Compound & Space group & Theory & Remark & Result \\
\hline
triclinic PuP$_{4}$O$_{12}$ & #2 & r2SCAN & - & magnetic moment 0.24 μB per atom \\
rhombohedral Al$_{2}$Co$_{7}$Y$_{3}$ & #166 & r2SCAN & - & nearest-neighbour Co–Al distance 2.44 Å; Co–Co nearest-neighbor distance 2.45 Å; nearest-neighbour Y–Co distance 2.91 Å; nearest-neighbour Y–Al distance 2.99 Å \\
Ba2Zn3Sn5 & Ibam & r2SCAN & - & PDOS(E$_{F}$) of barium 5d orbitals per eV per atom of Ba 0.20; PDOS(E$_{F}$) of zinc 3d orbitals per eV per atom of Zn 0.008; PDOS(E$_{F}$) of tin 5s orbitals per eV per atom of Sn 0.060; PDOS(E$_{F}$) of tin 5p orbitals per eV per atom of Sn 0.32 \\
cubic Co$_{3}$NiSe$_{4}$ & #215 & r2SCAN & - & nearest-neighbour Co–Se distance 2.36 Å; nearest-neighbour Ni–Se distance 2.39 Å \\
orthorhombic AuPd$_{2}$La & #51 & r2SCAN & - & bulk elastic modulus 104 GPa \\
PtIn4Ga & I41/amd & r2SCAN & - & average Bader volume per Pt atom 25.9 Å^3; average Bader volume per In atom 22.7 Å^3; average Bader volume per Ga atom 21.6 Å^3 \\
K3Ho2ScO6 & C2/m & HSE06 & 4f levels left out & calculated band gap E$_{g}$ 5.48 eV \\
brownmillerite GaMnCa$_{2}$O$_{5}$ & #62 & r2SCAN+U & - & plasma energy 1.09 eV; root-mean-square Fermi velocity 3.00 ×10⁵ m/s; ρ$_{0λ}$ product 135 ×10⁻¹⁶ Ω m²; minimum unscreened plasma frequency 1.02 eV; maximum plasma frequency 1.16 eV; ρ × λ (best axis) 112 ×10⁻¹⁶ Ω m² \\
orthorhombic Zr$_{4}$SiN$_{2}$ & #63 & r2SCAN & - & real part of the dielectric function at 633 nm -0.27; Im(ε) at 633 nm 20 \\
tetragonal Ru$_{2}$TaY & #123 & r2SCAN & - & ε$_{2}$ at 0.5 eV excluding the intraband (Drude) term 44; ε$_{2}$ at 0.75 eV excluding the intraband (Drude) term 40; ε$_{2}$ at 1 eV excluding the intraband (Drude) term 29; ε$_{2}$ at 1.25 eV excluding the intraband (Drude) term 26; ε$_{2}$ at 1.5 eV excluding the intraband (Drude) term 23; ε$_{2}$ at 2 eV excluding the intraband (Drude) term 22 \\
tetragonal AlZnPt$_{2}$Co$_{2}$Ti$_{2}$ & #115 & r2SCAN & - & average Ti Bader charge 1.51 e; average Co Bader charge -0.38 e; average Pt Bader charge -2.22 e; average Zn Bader charge 0.26 e; average Al Bader charge 1.90 e \\
orthorhombic Pt$_{4}$NiV & #65 & r2SCAN & - & DOS(E$_{F}$) (with SOC) 0.90 per eV per atom; E$_{coh}$ with spin-orbit coupling 5.35 eV atom⁻¹ \\
rhombohedral VNa$_{2}$KBr$_{6}$ & #146 & r2SCAN+U+rVV10 shifted to the HSE06 gap & - & long-wavelength index of refraction 1.78; ε$_{inf}$ 3.17; real part of the complex refractive index at 589 nm 1.84; long-wavelength birefringence 0.004; Δn at 589 nm 0.009; constringence 15 \\
orthorhombic Y$_{2}$LaP$_{3}$ & #71 & r2SCAN & - & plasma energy 1.07 eV; root-mean-square Fermi velocity 4.31 ×10⁵ m/s; ρ$_{0λ}$ product 194 ×10⁻¹⁶ Ω m²; minimum unscreened plasma frequency 1.05 eV; maximum plasma frequency 1.08 eV; ρ × λ (best axis) 191 ×10⁻¹⁶ Ω m² \\
tetragonal PdEu$_{2}$RaO$_{5}$ & #127 & r2SCAN & - & mean atomic volume 14.8 A^3/atom \\
Sc4RuPd3 & P4/mmm & r2SCAN & - & second-order elastic constant C$_{11}$ 204 GPa; second-order elastic constant C$_{12}$ 83.0 GPa; second-order elastic constant C$_{13}$ 100 GPa; second-order elastic constant C$_{33}$ 174 GPa; second-order elastic constant C$_{44}$ 49.2 GPa; second-order elastic constant C$_{66}$ 48.1 GPa \\
monoclinic MoMgF$_{5}$ & #14 & HSE06 & - & calculated minimum vertical gap between the valence and conduction bands 4.00 eV \\
triclinic CuCeNa$_{2}$Cl$_{8}$ & #2 & r2SCAN+U+rVV10 & - & magnetic moment 0.00 μB per atom \\
triclinic Pt$_{4}$PbSr$_{4}$O$_{11}$ & #2 & r2SCAN & - & m$_{h}$* along a 6.3 m_0; m$_{h}$ at 3° to the (001) plane normal 32 m_0 \\
orthorhombic Al$_{5}$Mg$_{7}$Ca & #44 & r2SCAN & - & average Bader volume per Ca atom 16.4 Å^3; average Bader volume per Mg atom 9.8 Å^3; average Bader volume per Al atom 36.2 Å^3 \\
V4Cr2C3S3 & C2/c & r2SCAN & - & largest magnetic moment from the spin density integrated over an atomic sphere 2.08 μ_B; energy of the most stable non-altermagnetic spin configuration with respect to the most stable altermagnetic one -78 meV per magnetic atom \\
Ce2O(CN2)2 & C2/c & HSE06 & - & calculated minimum vertical gap between the valence and conduction bands 3.66 eV \\
hexagonal Pb$_{3}$Zr$_{5}$P & #193 & r2SCAN & - & ε$_{2}$ at 0.5 eV excluding the intraband (Drude) term 37; ε$_{2}$ at 0.75 eV excluding the intraband (Drude) term 33; ε$_{2}$ at 1 eV excluding the intraband (Drude) term 28; ε$_{2}$ at 1.25 eV excluding the intraband (Drude) term 20; ε$_{2}$ at 1.5 eV excluding the intraband (Drude) term 23; ε$_{2}$ at 2 eV excluding the intraband (Drude) term 21 \\
barium tetragermanate-type BaSi$_{4}$O$_{9}$ & #150 & r2SCAN & - & bulk-to-shear modulus ratio 1.63; P-wave velocity V$_{P}$ 7.45 km s⁻¹; shear-wave speed c$_{s}$ 4.33 km s⁻¹; average elastic wave velocity v$_{m}$ 4.80 km s⁻¹; Debye characteristic temperature 629 K; glass limit of κ$_{lat}$ 1.7 W/(m K) \\
hexagonal ordered Hf$_{0.5}$Zr$_{0.5}$Pd$_{2}$Al & #187 & r2SCAN & metallic, and in good metals electrons carry most of the heat & bulk-to-shear modulus ratio 2.99; P-wave velocity V$_{P}$ 5.06 km s⁻¹; shear-wave speed c$_{s}$ 2.43 km s⁻¹; average elastic wave velocity v$_{m}$ 2.73 km s⁻¹; Debye characteristic temperature 317 K; glass limit of κ$_{lat}$ 0.84 W/(m K) \\
tetragonal PdTaTi & #129 & r2SCAN & - & nearest-neighbour Ti–Pd distance 2.75 Å; Ta–Ta nearest-neighbor distance 2.86 Å \\
trigonal RhNi$_{2}$Sb$_{6}$ & #162 & r2SCAN & - & real part of the dielectric function at 633 nm 8.9; Im(ε) at 633 nm 47 \\
monoclinic Zn$_{2}$Fr$_{2}$Se$_{3}$ & #12 & r2SCAN+rVV10 & - & formation energy per atom -1.06 eV atom⁻¹ \\
Fr2NaPuI6 & Fm-3m & r2SCAN+U & - & magnetic moment 0.50 μB per atom \\
orthorhombic BaTlCs$_{2}$Br$_{5}$ & #36 & r2SCAN+rVV10 & - & calculated minimum vertical gap between the valence and conduction bands 3.47 eV; calculated band gap with SOC 3.24 eV \\
alpha-sodium closo-dodecaborate & - & r2SCAN shifted to the HSE06 gap & - & long-wavelength index of refraction 1.74; ε$_{inf}$ 3.02; real part of the complex refractive index at 589 nm 1.77; long-wavelength birefringence 0.015; Δn at 589 nm 0.016; constringence 42 \\
monoclinic Pt$_{2}$CsB$_{2}$ & #12 & r2SCAN & - & B–B nearest-neighbor distance 1.84 Å; nearest-neighbour Pt–B distance 2.15 Å; nearest-neighbour Cs–B distance 3.35 Å \\